DFT results

We ran HSE06 with spin–orbit coupling on the junction between Mg₀.₁₂₅Cd₀.₈₇₅Se and InAs, (110) orientation, at the in-plane lattice constant of InAs and found that its valence band offset of the first layer with respect to the second layer is -0.888 eV, its calculated bandgap of the first layer is 1.615 eV and its calculated bandgap of the second layer is 0.300 eV.